H2O2 on hydroxylated wurtzite ZnO(0001) (5.6 bridging OH/nm²) (coverage 0.92 × 10¹⁴ cm⁻², molecular state) was studied in ωB97M-V//r2SCAN+rVV10 (remark: not checked against measurements; the slab has an unscreened polarization field; at best metastable, as a reacted form is lower in r2SCAN+rVV10; a bond of the surface opens), where its adsorption energy, defined as E(adsorbate/surface) − E(surface) − E(free adsorbate) equals -1.35 eV.
Within rev-vdW-DF2 + harmonic transition-state theory, inward transport of atomic fluorine at the NiAl (100) facet terminated by aluminum (θ_F = 4.5 nm⁻² (3 atoms/cell), least-bound adatom, IS: lowest on-surface minimum, FS: lowest subsurface minimum at depth ≤ 2.15 Å, rest of the adlayer still adsorbed) (remark: not checked against measurements; metastable, as a structure with another adatom moved lies lower; the saddle leads to a state with another adatom moved) is found to have a log10 k (k in s⁻¹) at 200 °C of -32.9, a log10 k (k in s⁻¹) at 300 °C of -24.9 and a log10 k (k in s⁻¹) at 400 °C of -19.3.
Within r2SCAN+rVV10, the reaction Se-Se + HBr → Se-Br + H-Se of one molecule with one Se-Se bond in GeSe2 (amorphous) (at one 2.34 Å bond picked for a low transition state and for a low product, with the attacked Se bonded to 1 Se and 1 Ge, and the leaving Se to 1 Se and 1 Ge at an angle of 101° to the bond, with the molecule beside it, before it reacts) (remark: a learned potential made the glass) is found to have a partial charge of the attacked selenium from Bader analysis of -0.21 e, a partial charge (Bader) on the leaving Se of -0.22 e, a net Bader charge on the reacting molecule's Br of -0.28 e and a partial charge (Bader) on the transferred H of 0.18 e.
Within ωB97M-V/C-PCM//B3LYP-D4, the reaction in which H2O2 keeps its own O–O bond while splitting the Sn–O bond of SnF3–OSi(OH)3 (a cluster model of tin silicate) in water (with 3 extra explicit water molecules and 1 M etchant, route where the new group first attaches to the metal) (remark: this method missed its lab check; the change with temperature is unreliable; the metal has fewer neighbors than in many solids, so may react far more easily than its film; the metal may hold too few waters; ωB97M-V's barriers on metals are below measured ones; forms with a further bridge, which can be much lower, were left out) is found to have a lg(k/s⁻¹) per bond from Eyring theory at 80 °C and c(etchant) = 1 mol/L of 4.5.
the ligand redistribution RhCl3(g) + Ga(CH3)3(g) → Rh(CH3)Cl2(g) + Ga(CH3)2Cl(g) was studied in PW6B95-D3(BJ)//ωB97X-D3(BJ) (remark: not checked against measurements; a ground state's spin is unsure), where its enthalpy of reaction at 298 K equals -141.4 kJ mol⁻¹.
Within G0W0@ωB97X-D3(BJ)//ωB97X-D3(BJ), gaseous SbH2(NEt2) (name: (diethylamido)dihydridoantimony) (remark: not checked against measurements) is found to have a binding energy of the occupied level numbered 2 from the HOMO, degenerate sets counted once of 9.5 eV, a binding energy of the occupied level numbered 3 from the HOMO, degenerate sets counted once of 11.4 eV, a binding energy of the occupied level numbered 4 from the HOMO, degenerate sets counted once of 12.0 eV, a binding energy of the occupied level numbered 5 from the HOMO, degenerate sets counted once of 12.2 eV, a binding energy of the occupied level numbered 6 from the HOMO, degenerate sets counted once of 12.7 eV and a binding energy of the occupied level numbered 7 from the HOMO, degenerate sets counted once of 13.1 eV.
Within rev-vdW-DF2, the band of the O-H stretch of hydrogen-bonded OH bonded to Si (one mode per cell) at the reacting site after the step O-H* + HfCp2Cl2 → O-Hf(C5H5)2Cl* + HCl on α-cristobalite SiO2(101) surface with 4.9 single silanol groups per nm² (computational cell 1.6 nm² in area) (remark: the product may have lower forms) is found to have an average bond length for the stretching mode of 0.985 Å.
A F atom occupying an O lattice site complexed with an Y atom occupying a Hf lattice site in monoclinic hafnium oxide (charge -1, spin 1/2, on the O site with 3 Hf at a mean 2.08 Å, about C1 symmetry, nucleus: Hf with 7 O at 2.07 to 2.25 Å, 3.19 Å from the atom with the most spin) was studied in PBEsol on HSE06 geometries (remark: hardly checked against measurements for such a metal; the orbital term is left out, and may be large; the isotropic part lacks core polarization), where its Hf-177 isotropic HFCC equals -10.5 MHz and its axial part (A∥ − A_iso)/2 of the ¹⁷⁷Hf hyperfine tensor equals 5.60 MHz.
Within rev-vdW-DF2, atomic I on F-precovered Ru(0001) (11.8 F/nm²) (slab area 1.02 × 10⁻¹⁴ cm² per cell) is found to have a Bader net charge Q_ads of 0.17 e, a work function change upon adsorption, ΔΦ of -0.32 eV and a harmonic ν_max of the adsorbate of 148 cm-1.
An O atom (bonded to 2 Si at 1.64 to 1.65 Å with an angle of 167°; 2.6 Å into the amorphous SiO2 from the Si0.5Ge0.5/SiO2 interface at the channel's lower face) in a stack of HfO2/SiO2 on Si0.5Ge0.5(001) strained to Si was studied in r2SCAN ΔSCF on HSE06 geometries (remark: atoms' shifts narrowly missed their lab check; one small model of the interface; the alloy is an ordered stand-in), where its O 1s core-level shift relative to the mean binding energy inside the amorphous SiO2 on the channel's top face equals 0.15 eV.
the Ni(CH2CHCH2)2/SiHCl3/H2 thermal ALD process for Ni2Si on Ni-terminated δ-Ni2Si(100) (indexed with b < a < c) (doses: 10 Pa for 2 s then 100 Pa for 10 s then 100 Pa for 10 s, with 5 s purges) was studied in a mean-field microkinetic model on rev-vdW-DF2 (worse than guessing on published processes) (remark: this model missed its lab check; growth from the precursor alone may be false; the precursor already loosens a ligand as it lands; the model has no sink for the precursor's carbon, so any that stays limits growth; no sign that the precursor is stable; rests on which adsorbates are assumed to crowd each other; the precursor may go on decomposing, so the real window may end far lower; the film may be impure; a dose's limit may be the assumed depth at some temperatures), where its highest temperature of the ALD window, scanned from 50 to 400 °C equals 200 °C.
The etch step (*N)SiF3 + H2O(g) → *NH + SiF3(OH)(g) (H2O breaking the last Si-N back bond; once the site has reacted with 2 HF) on NH2/NH-terminated a-Si3N4 (4.3 NH2 nm⁻², 4.3 NH nm⁻²) (scission of the 1.68 Å bond at the Si with starting bonds Si-F 1.57, 1.58, 1.59 Å and Si-N 1.68 Å, in-plane cell area 1.16 nm²) was studied in rev-vdW-DF2//r2SCAN+rVV10 (remark: not checked against measurements; its edge-sharing tetrahedra may be unusually reactive; one patch of a glass that a learned potential made; one site of one small amorphous model; the reference surface relaxed to a lower form; the surface is metastable, as it has a lower form), where its relative energy of the separated products (separated reactants = 0) equals -0.48 eV.
Within rev-vdW-DF2, SiBr3CH3(ads) → SiBr2CH3(ads) + Br(ads) on HfSi(210) (Si termination, b < c < a setting) (remark: this method missed its lab check; the saddle is mainly another motion than the bond's breaking) is found to have an activation energy (E_a) relative to the adsorbed reactant state of 0.20 eV and an apparent activation energy relative to the gas-phase reactant of -0.69 eV.
A Ti interstitial in gallium arsenide (charge +1, spin 3/2, about Td symmetry, nucleus: Ga with 4 As at 2.45 to 2.46 Å, 8.39 Å from the atom with the most spin, mean of 24 alike) was studied in DFT-HSE06, where its local spin population from Voronoi analysis equals 0.001 electrons and its p contribution to the site's PAW-sphere spin magnetisation equals 0.001 electrons.
Within transition-state theory with Eckart tunneling on CCSD(T)//ωB97X-D3(BJ), the gas-phase silylation reaction VOCl3 + SiHCl3 → VO(SiCl3)Cl2 + HCl (remark: not checked against measurements; its basis overbinds saddles with such heavy atoms, so the barrier is probably too low) is found to have a log₁₀[k_∞(100 °C)/(cm³ molec⁻¹ s⁻¹)] of -38.7, a log₁₀[k_∞(200 °C)/(cm³ molec⁻¹ s⁻¹)] of -33.6, a log₁₀[k_∞(300 °C)/(cm³ molec⁻¹ s⁻¹)] of -30.2 and a log₁₀[k_∞(400 °C)/(cm³ molec⁻¹ s⁻¹)] of -27.9.
Within r2SCAN+rVV10, the reaction NMe2* → MeN=CH2* + H* (ligand's decomposition on a metal; following HNMe2 → NMe2* + H) on bare Co(0001) (0.84 nm² cell) is found to have a q_B(reacting C, TS) of 0.32 e, a q_B(reacting N, TS) of -1.16 e and a q_B(reacting H, TS) of -0.12 e.
scission of surface-bound OCHCC(O)O into surface-bound CC(O)O and HCO on Ir(100) was studied in optB88-vdW//rev-vdW-DF2 (remark: the same calculation in rev-vdW-DF2 missed its lab check), where its activation energy (E_a) relative to the adsorbed reactant state equals 1.11 eV.
F_O in amorphous In-Ga-Zn-O (In:Ga:Zn = 4:2:3) (on O site, pre-defect bond distances to Ga/In/In = 1.85/2.09/2.14 Å) was studied in DD-PBE0 (remark: a learned potential made the glass; not checked against measurements; one site in one model), where its Fermi level, counted upwards from the conduction band minimum, at which the ion takes two electrons and parts into a neutral O vacancy and a distant ion (charge +1) equals 0.48 eV.
Within harmonic transition-state theory on optB88-vdW//rev-vdW-DF2, SiH2Cl2(ads) → SiHCl2(ads) + H(ads) over Cp-precovered (1.9 per nm²) Co/Si-terminated CoSi(100) (slab area 1.56 × 10⁻¹⁴ cm² per cell) (remark: the same calculation in rev-vdW-DF2 missed its lab check on clean surfaces' barriers) is found to have a log₁₀ of the forward rate constant k_f (s⁻¹) at 200 °C of 10.7, a log₁₀ of the forward rate constant k_f (s⁻¹) at 300 °C of 11.2, a log₁₀ of the forward rate constant k_f (s⁻¹) at 400 °C of 11.6, a log₁₀(k_−1/s⁻¹), reverse step, per site with θ = 1 for each reacting adsorbate, T = 300 °C of 11.1 and a log10 γ (reaction probability per gas-phase collision with the surface, no blocking by the layer, 300 °C) of 0.0.
Within r2SCAN on HSE06 geometries, an Al atom occupying a Si lattice site complexed with an Y atom occupying a Zr lattice site in zirconium silicate [I4_1/amd, no. 141] (charge -1, spin 1/2, about Cs symmetry, nucleus: Zr with 8 O at 2.11 to 2.28 Å, 2.28 Å from the atom with the most spin) is found to have a quadrupolar coupling constant of ⁹¹Zr of -14.4 MHz and a local spin population from Voronoi analysis of -0.012 electrons.
Within PBEsol with a finer k-mesh on r2SCAN+rVV10 geometries, a ferroelectric o-phase (Pca21) HfO2 (001) layer between two grounded W (110) contacts (8 cation planes thick, bcc W strained to fit the film, abrupt single-domain model, polarization counted from cubic fluorite, with 1/2 N added for each outermost cation at its top interface, polarized away from the top interface) (remark: the same calculation in HSE06 missed its lab check) is found to have a conduction-band offset from the electrode Fermi level (P away from the interface) of 1.65 eV, an electron barrier Φ_e at the interface with positive bound polarization charge of 2.07 eV, a Φ_p (P pointing away from the interface) of 2.75 eV and a hole Schottky barrier height with polarization pointing toward the interface of 2.33 eV.
Within HSE06 on r2SCAN geometries, an O atom (bonded to 2 Ga and 1 Zn at 1.84 to 2.03 Å) in amorphous In-Ga-Zn oxide (In:Ga:Zn = 1:2:1) (defect-free, quenched sample 5) (remark: such values missed their lab check; a learned potential made the glass) is found to have a ¹⁷O NMR quadrupolar coupling parameter C_Q of 5.41 MHz.
F at the coincidence heterointerface of Cu(111) on Si-terminated 3C-SiC(111) (areal solute density 1/0.72 nm⁻², commensurate 13:9 surface cells, θ = 13.9°, ε(SiC) = -1.4%, -1.4%) was studied in RPBE (remark: the same calculation in r2SCAN missed its lab check; an idealized interface, with no sites tried inside the SiC; the conductor would break within itself first), where its Δ(2γ_int) per solute atom in the Rice-Wang model, solute on the Cu fracture surface (negative = embrittling) equals 0.03 eV.
Within PBEsol ΔSCF on r2SCAN+rVV10 geometries, a C atom (in C9H24N3Ti; bonded to 2 H, N and C; one of 3 alike) of the adsorbed product of the step O-H* + Ti(NEtMe)4 → O-Ti(NEtMe)3* + HNEtMe on hydroxyl-covered anatase TiO2(001) with a terminal OH density of 4.7 × 10¹⁴ cm⁻² (adsorbed at an areal density of 0.78/nm²) (remark: not checked against measurements; the real surface's full reconstruction is left out; the product may have lower forms) is found to have a core-level C 1s binding-energy shift (relative to C bonded to 2 H, N and C in gaseous Ti(NEtMe)4) of -0.15 eV.
Within DFT-r2SCAN, an O atom (bonded to 1 In and 3 Ga; 3.93 Å from the defect) at interstitial H (charge +1; as a hydroxyl; nearest metals Ga at 2.5 Å, In at 2.6 Å, Ga at 2.6 Å, Ga at 2.7 Å and In at 2.8 Å) in a-InGaO (In:Ga = 1:1) (remark: not checked against measurements; a learned potential made the glass; includes a lasting rearrangement of the glass; without the cell's charged background, about 0.2 eV higher per unit of positive charge; with the core hole its sign may differ) is found to have an initial-state ΔBE(O 1s) vs. the O mean in the defect-free film of -0.30 eV and a ΔE_B(O 1s, initial state) with respect to the same site in the defect-free cell of 0.14 eV.
An Au atom occupying a Ti lattice site in tetragonal strontium titanate (overall spin moment 1 μB when the defect charge is -2, 0 μB when it is -3) was studied in DFT-HSE06 (remark: one charge is never the lowest (negative U); one vibration describes it poorly; depends on the cell's size; may include a distortion of the host itself; such values missed their lab check), where its Huang-Rhys parameter for charge state -2, from the relaxed geometry of charge state -3 equals 79, its accepting-mode phonon energy ħΩ for charge state -2, along the -2/-3 configuration coordinate equals 16 meV, its Huang-Rhys parameter for charge state -3, from the relaxed geometry of charge state -2 equals 86, its accepting-mode phonon energy ħΩ for charge state -3, along the -2/-3 configuration coordinate equals 18 meV and its luminescence band width at 0 K for capture of a hole by the defect with charge -3 equals 0.42 eV.
wurtzite-structure GaN containing 4.17 at.% beryllium and 4.17 at.% silicon relative to total cations (cell relaxed to zero stress, single Ga44Be2Si2N48 SQS, all units switched together via the layered hexagonal phase) was studied in DFT-PBEsol (remark: the same calculation in r2SCAN+rVV10 missed its lab check; real films switch at far lower fields), where its homogeneous-switching coercive field from the path's steepest slope, forward equals 37.3 MV/cm and its homogeneous-switching coercive field from the path's steepest slope, backward equals 37.5 MV/cm.
Within HSE06 on r2SCAN+rVV10 geometries, polar orthorhombic (Pca21) HfO2 with N on 3.12% of the anion sites and compensating vacancies on 1.56% of the O sites (clamped to the polar phase's (111) plane at -2% biaxial strain, in its own lowest orientation, Hf32O61N2 cell) (remark: not checked against measurements) is found to have an E_HOMO − E_HOMO(polar Pca2_1 film), anion-aligned of 0.02 eV and a conduction-band-minimum shift from the polar Pca21 film's value, anion-aligned of 0.00 eV.
An O atom (bonded to 1 H at 0.99 Å and 3 Hf at 2.23 to 2.52 Å; bonded to the added H; 6.7 Å into the amorphous HfO2 from the interface) at interstitial H (charge +1; 6.7 Å into the amorphous HfO2 from the interface) in a stack of non-crystalline HfO2 on top of a single WSe2 monolayer was studied in r2SCAN ΔSCF on HSE06+D3(BJ) geometries (remark: atoms' shifts narrowly missed their lab check; one small model of the interface; includes a wider rearrangement of the stack), where its O 1s BE shift vs. the same atom without the defect equals 1.54 eV.
An O atom (neighbours Zn at 1.84 Å (which has 3 O), Zn at 1.98 Å (4 O), Zn at 2.00 Å (4 O), Zn at 2.02 Å (4 O); 3.3 Å from the defect) at an O vacancy (charge +2; the missing O was bonded to 4 Zn; nearest metals Zn at 2.4 Å, Zn at 2.5 Å, Zn at 2.7 Å, Zn at 2.8 Å and Zn at 3.2 Å) in a-GaZnO (Ga:Zn = 1:2) (broadening width 1 eV, energies corrected to reproduce the experimental peak in ZnO) was studied in LAK with a full core hole on r2SCAN geometries (remark: not checked against measurements; a learned potential made the glass), where its O K-edge XANES peak height (absolute cross section, peak 1 of 2) equals 1.07 Mb and its maximum cross-section σ_max of O K-edge absorption peak 2 of 2 equals 0.50 Mb.
MoI4(a) → MoI3(a) + I(a) on the Si-terminated (110) face of Mo5Si3 was studied in r2SCAN+rVV10//rev-vdW-DF2 (remark: this method puts whole depositions too far uphill), where its surface reaction energy ΔE, each adsorbate in its own cell equals -2.50 eV.
Within HSE06 on r2SCAN geometries, an O atom (bonded to 1 In, 2 Ga and 1 Zn; 3.63 Å from the defect) at an O vacancy (charge +2; the missing O was bonded to 1 In, 1 Ga and 1 Zn; nearest metals Zn at 2.3 Å, In at 2.4 Å, Ga at 2.6 Å, In at 3.0 Å and In at 3.2 Å) in non-crystalline In–Ga–Zn oxide with [In]:[Ga]:[Zn] = 2:3:1 (remark: such values missed their lab check; a learned potential made the glass; includes a lasting rearrangement of the glass) is found to have a ¹⁷O NMR quadrupolar coupling parameter C_Q of 3.89 MHz.